Simulation summary

* clean NiSi(010) surface (indexed in Pnma with b as the shortest axis), surface Ni atom (bonded to 4 Si, and to Cl of the adsorbate; 0.2 Å above the adsorbate-free surface's top heavy atom) beside intact adsorbed AlMeCl2, surface coverage 0.89 nm⁻²: RPBE ΔSCF on r2SCAN+rVV10 geometries (remark: its lab check passed, but had no case like this; the thin slab distorts; the surface is metastable, as it has a lower form; its calibration, in a metal, may not carry over; at best metastable, as a reacted form is lower) Ni 2p3/2 core-level binding energy (CLBE, Fermi-level reference, aligned to one measured peak) 852.85 eV